YAg5Sb (yttrium silver antimonide) (P4/mmm, tetragonal)
functional: SevenNet-0 (machine-learned potential)
remark: doubtful: it relaxed to a cell whose proportions differ from the given one's by over 8%
bulk modulus: 66 GPa

KGaSi (potassium gallium silicide) (P-6m2, hexagonal)
functional: DFT (PBEsol)
bulk modulus: 35 GPa